Simulation summary

Formula; Case; Method; Remark; Result
gas-phase reaction Al(CH3CH(CH2)CH3)2F → Al(CH3CH(CH2)CH3)F + CH3CH(CH2)CH3; -; RPBE//PBE0-D3(BJ); not checked against measurements; ΔrH(298 K) 268.6 kJ/mol
amorphous carbon-doped silicon oxide (SiCOH) with a methyl/Si molar ratio of one third (represented by Si30C10O55H30); one triplet O2 molecule, at one cell's lowest site, centred 2.75 Å from the nearest atom of the undisturbed glass, closest contact O to H 2.55 Å, at rest; r2SCAN+rVV10; "the glass is a bond-switching model; the search can miss sites where the gas takes an electron or reacts"; "highest harmonic vibrational wavenumber of the guest in the rigid glass 1630 cm^-1; 2nd highest harmonic vibrational wavenumber of the guest in the rigid glass 90 cm^-1; 3rd largest harmonic wavenumber of the guest species with the host immobilized 80 cm^-1; 4th highest harmonic frequency of the guest (host atoms fixed) 70 cm^-1; 5th highest harmonic frequency of the guest (host atoms fixed) 60 cm^-1; 6th highest harmonic frequency of the guest (host atoms fixed) 50 cm^-1"
gas-phase reaction Ti(OiPr)4 → TiH(OiPr)3 + Me2CO; -; ωB97M(2)//PBE0-D3(BJ); "not checked against measurements; the saddle lies below the separated products"; single-step barrier height in enthalpy at 298 K 190.2 kJ/mol
(101) surface of α-cristobalite SiO2 with a single-silanol density of 4.9 nm⁻²; "C atom (in C8H21HfO4; bonded to 3 H and C; C-C 1.51 Å; one of 2 alike) of reacted Hf(OEt)4 (turned into C8H21HfO4 (with H from the slab, on O)), coverage 0.61 per nm²"; HSE06 ΔSCF on r2SCAN+rVV10 geometries; "its lab check passed, but had no case like this; other products may be lower"; binding energy Eb of the carbon 1s level with respect to the vacuum level of the surface without adsorbates (calibrated to one measured line) 290.44 eV
interstitial H in a stack of monoclinic HfO2(001) between TiN(111) electrodes; 0.9 Å from the electrode's outer plane at interface 1, 6.3×10¹³ per cm²; GGA-PBEsol; "one site in one model; not checked against measurements"; defect formation energy for electrons exchanged with the electrode Fermi level, with respect to H2 molecules -0.74 eV
barium-doped tetragonal Hf0.5Zr0.5O2 (space group P42/nmc) with Ba on 6.25% of its cation sites and compensating vacancies on 3.12% of its O sites; clamped to the polar phase's (001) plane at +2% biaxial strain, in its own lowest orientation, one quasi-random Hf15Zr15Ba2O62 cell; r2SCAN+rVV10; "not checked against measurements; the tetragonal cell is distorted, and is tetragonal only on average"; direction-averaged optical permittivity 4.77
isolated neutral Ta–Tl diatomic system; lowest electronic state found; scalar-relativistic r2SCAN; -; "energy gap between the two lowest electronic configurations found at 0.5 Å 0.24 eV; energy gap between the two lowest electronic configurations found at 0.6 Å 0.19 eV; energy gap between the two lowest electronic configurations found at 0.7 Å 0.15 eV; energy gap between the two lowest electronic configurations found at 0.8 Å 0.03 eV; energy gap between the two lowest electronic configurations found at 0.9 Å 0.06 eV; energy gap between the two lowest electronic configurations found at 1 Å 0.12 eV"
a-Al2O3 (7.2 OH/nm²); "reaction O-H* + MoO2Cl2 → O-MoO2Cl* + HCl at a full inhibitor layer of phenol (bound by phenol + OH* → C6H5O* + H2O; 3.6 per nm²), 1.11 nm² cell"; r2SCAN+rVV10; "not checked against measurements; one patch of a glass that a learned potential made; the slab has a lower form"; reaction energy from the separated reactants to the adsorbed products 0.22 eV
gas-phase dissociative electron attachment e⁻ + HfMeF2 → HfMeF⁻ + F; -; r2SCAN-D4//ωB97X-D3(BJ); not checked against measurements; thermodynamic threshold (T = 0 K) 6.43 eV
Cu (111), bare; "reaction [C2HN3]H* + RuO4 → [C2HN3]ORuO2(OH)* at a full inhibitor layer of 1,2,4-triazole (bound by triazole → C2H2N3* + ½ H2; 5.4 per nm²), 1.48 nm² cell, gas at 10 Pa"; transition-state theory on r2SCAN+rVV10; "not checked against measurements; from a constrained structure, not a true saddle; with estimated vibrations"; "log10 of the net rate per site in s⁻¹ at 150 °C, ignoring competing reactions -9.3; log10 of the net rate per site in s⁻¹ at 250 °C, ignoring competing reactions -7.3; log10 of the net rate per site in s⁻¹ at 350 °C, ignoring competing reactions -6.0"
one N atom replacing one O atom in a-InGaZnO4; at an O site originally bonded to Ga at 1.83 Å, Zn at 1.93 Å, Zn at 1.96 Å; r²SCAN; "a learned potential made the glass; not checked against measurements, and a related check on crystals missed; a single hole may be bound too weakly; one site in one model; includes a lasting rearrangement of the glass"; "Ec − ε(+1/0) 1.31 eV; ε(+1/0) − Ev 0.12 eV"
single Sb adatom on a defect-free, free-standing h-BN monolayer; where it lands; r2SCAN+rVV10; -; "net atomic charge of Sb from Bader analysis 0.02 e; site-projected moment of Sb (Hirshfeld scheme) 2.83 μ_B; total spin magnetic moment 3 μ_B; shortest Sb-N distance 3.52 Å; shortest Sb-B distance 3.73 Å"
Ru(10-15) with adsorbed cyclo-C(CH2CH3)CH2CH2CH2CH2CH2; -; rev-vdW-DF2; this method missed its lab check; formation energy referenced to gas-phase CH4 and H2 4.26 eV
the reaction Ir(C2H4)2Cp(g) + 19/2 H2(g) → Ir(s) + C2H4(g) + 7 CH4(g); -; CCSD(T) with measured sublimation enthalpies; -; reaction enthalpy at 298 K -7.16 eV
oxygen interstitial defect in a-Ga-Zn-O, Ga/Zn = 5/1; at a site where it rests at charge 0 as a peroxide ion, with O bonded to Ga at 1.87 Å, and O bonded to Ga at 1.87 Å, Ga at 2.11 Å; DD-PBE0; "a learned potential made the glass; not checked against measurements, and a related check on crystals missed; one site in one model; includes a lasting rearrangement of the glass"; "Ec − ε(0/-2) 2.41 eV; ε(0/-2) − Ev 2.54 eV"
atomic Cl adsorbed on Mo/Si-terminated tetragonal MoSi2(110); -; optB88-vdW//rev-vdW-DF2; the same calculation in rev-vdW-DF2 missed its lab check; "E_ads (negative if bound) -3.72 eV; formation energy referenced to gas-phase HCl and H2 -1.52 eV"